HSE06 on r²SCAN geometries predicts that an O atom (bonded to 1 In and 2 Ga; 2.91 Å from the defect) at interstitial H (charge -1; as H on metal; nearest metals Ga at 1.7 Å, Zn at 1.7 Å, Ga at 3.0 Å, In at 3.3 Å and Ga at 3.4 Å) in InGaZnO₄ with an amorphous structure (remark: such values missed their lab check; a learned potential made the glass; the structure isn't a minimum in HSE06; usually not the lowest form at this charge) has a ¹⁷O NMR quadrupolar coupling parameter C_Q of 5.81 MHz.